Task: estimate the PBEsol+DMFT result for Ta2WVS8 in Pmm2.
Answer: largest lasting moment of a d shell in the paramagnet 0.907 μB and largest instantaneous moment of a d shell 1.962 μB

Task: estimate the PBEsol+DMFT result for ZrCoNiSn in F-43m.
Answer: largest lasting moment of a d shell in the paramagnet 0.487 μB and largest instantaneous moment of a d shell 1.443 μB

Q: What does PBEsol+DMFT give for a neutral hydrogen interstitial (H<sub>i</sub>) in MnFeNi<sub>2</sub> in P4/mmm (supercell of 32 atoms)?
A: The largest lasting moment of a d shell in the paramagnet is 3.272 μB and the largest instantaneous moment of a d shell is 3.501 μB.

Task: estimate the PBEsol+DMFT result for TiTa<sub>2</sub>NbC<sub>4</sub> in P4mm.
Answer: largest lasting moment of a d shell in the paramagnet 0.055 μB, largest instantaneous moment of a d shell 1.651 μB and mass enhancement of the quasiparticles 1.034

Task: estimate the PBEsol+DMFT result for Hf<sub>2</sub>Zr<sub>2</sub>FeNiAs<sub>2</sub> in Pm.
Answer: largest lasting moment of a d shell in the paramagnet 0.318 μB, largest instantaneous moment of a d shell 1.786 μB and mass enhancement of the quasiparticles 1.151

Q: What does PBEsol+DMFT give for 2H-CrS<sub>2</sub> in P6<sub>3</sub>/mmc?
A: The largest lasting moment of a d shell in the paramagnet is 0.000 μB and the largest instantaneous moment of a d shell is 1.920 μB.

Task: estimate the PBEsol+DMFT result for the SrCuRhSb<sub>2</sub>(100) surface in P4/nmm (slab thickness = 4.5 Å).
Answer: largest lasting moment of a d shell in the paramagnet 0.055 μB, largest instantaneous moment of a d shell 1.147 μB and mass enhancement of the quasiparticles 1.041

Task: estimate the PBEsol+DMFT result for Ru<sub>3</sub>Al<sub>2</sub>Ge in P2/m.
Answer: largest lasting moment of a d shell in the paramagnet 0.098 μB, largest instantaneous moment of a d shell 1.418 μB and mass enhancement of the quasiparticles 1.161

Q: What does PBEsol+DMFT give for Cr<sub>5</sub>Fe<sub>3</sub> in Cmmm?
A: The largest lasting moment of a d shell in the paramagnet is 1.845 μB and the largest instantaneous moment of a d shell is 2.385 μB.

Q: What does PBEsol+DMFT give for the (11-20) surface of Mn3N in P-6m2 (7.7 Å film)?
A: The largest lasting moment of a d shell in the paramagnet is 3.862 μB and the largest instantaneous moment of a d shell is 3.951 μB.

Q: What does PBEsol+DMFT give for titanium on the hafnium site (Ti<sub>Hf</sub>) in HfFe<sub>4</sub>Pt in F-43m (on 1 of 4 sublattice sites)?
A: The largest lasting moment of a d shell in the paramagnet is 1.424 μB and the largest instantaneous moment of a d shell is 2.175 μB.

Q: What does PBEsol+DMFT give for A15 V<sub>3</sub>Al?
A: The largest lasting moment of a d shell in the paramagnet is 0.467 μB and the largest instantaneous moment of a d shell is 1.949 μB.